{"formula": "1T-palladium ditelluride", "case": "-2% uniaxial strain along [11-20]", "xc": "HSE06 hybrid DFT", "remark": "without LO-TO splitting", "top optical phonon [cm-1]": 192}